DFT results

ordered In0.25Ga0.75VO4 (C2); PBEsol+DMFT; largest long-lived d-shell local moment in the paramagnetic state: 0.057 μB; highest instantaneous on-site magnetic moment of the d electrons: 1.452 μB
ZrYB4 (P6/mmm), Zr_Y× defect, 24-atom cell; PBEsol; electronic density of states near the Fermi level (within about 0.4 eV): 0.189 states/eV per atom
Cu4ScLa (P6/mmm), (10-10) slab, 14.6 Å film; HISS; electron work function: 3.82 eV
La4AlGa3 (C2/m); r²SCAN; average distance between Al and its 2 nearest neighbours: 2.736 Å; average distance between Ga and its 2 nearest neighbours: 2.767 Å